{"compound": "VCo₂Ga₃", "space_group": "#123", "system": "(110) face, thickness t = 7.9 Å", "method": "DFT-LDA", "theoretical band gap Eg [eV]": 0.00}
{"compound": "Rb₂PdP₂", "space_group": "#63", "system": "(100) face, thickness t = 13.0 Å", "method": "MS0", "theoretical band gap Eg [eV]": 0.46}
{"compound": "Cd4SnSe5", "space_group": "I4/mmm", "system": "(100) surface, 8.0 Å film", "method": "r2SCAN meta-GGA", "theoretical band gap Eg [eV]": 1.37}
{"compound": "ordered Ti₂Ge₀.₅Si₀.₅", "space_group": "#124", "system": "(101) face, thickness t = 9.6 Å", "method": "DFT-LDA", "theoretical band gap Eg [eV]": 0.00}
{"compound": "La₂Ni₂GeP", "space_group": "#38", "method": "BEEF-vdW", "theoretical band gap Eg [eV]": 0.00}
{"compound": "PtAg3Zn4", "space_group": "P4/mmm", "system": "(110) surface, 8.2 Å film", "method": "r2SCAN meta-GGA", "theoretical band gap Eg [eV]": 0.00}
{"compound": "SnTa₂Te₆", "space_group": "#2", "method": "r2SCAN+D3(BJ)", "theoretical band gap Eg [eV]": 0.00}
{"compound": "CuZrF6", "space_group": "C2/m", "method": "r2SCAN meta-GGA", "theoretical band gap Eg [eV]": 0.89}
{"compound": "NbCoP", "space_group": "#62", "system": "(100) face, thickness t = 12.1 Å", "method": "r2SCAN+rVV10", "theoretical band gap Eg [eV]": 0.00}
{"compound": "ZrSnPtSe₆", "space_group": "#8", "method": "DFT (PBEsol)", "theoretical band gap Eg [eV]": 0.60}
{"compound": "BaCu₂Sb₂", "space_group": "#129", "method": "r2SCAN meta-GGA", "theoretical band gap Eg [eV]": 0.00}
{"compound": "thallium astatide", "space_group": "#225", "system": "(001) face, thickness t = 14.0 Å", "method": "HISS", "theoretical band gap Eg [eV]": 2.74}
{"compound": "AuAg₆In₂", "space_group": "#12", "method": "HSE06 hybrid DFT", "theoretical band gap Eg [eV]": 0.00}
{"compound": "Cu₃O₂F₂", "space_group": "#14", "system": "(010) face, thickness t = 6.0 Å", "method": "WC", "theoretical band gap Eg [eV]": 0.00}
{"compound": "AuSnBi₂", "space_group": "#59", "system": "(100) face, thickness t = 3.9 Å", "method": "mBEEF", "theoretical band gap Eg [eV]": 0.00}
{"compound": "Be6SeS5", "space_group": "P31m", "method": "HSE06+D3", "theoretical band gap Eg [eV]": 4.48}